Formula & Symmetry & System & Method & Surface energy [J/m^2] \\
\hline
Zr2PbC MAX phase & - & (10-11) facet & r²SCAN & 1.63 \\
C6F8 & P2_1/c & (110) facet & r2SCAN+D4 & 0.07 \\